Within DFT (r2SCAN), the (110) L21 GaNi2Zr surface (film thickness 8.5 Å) is found to have an E_vac − E_F of 3.83 eV.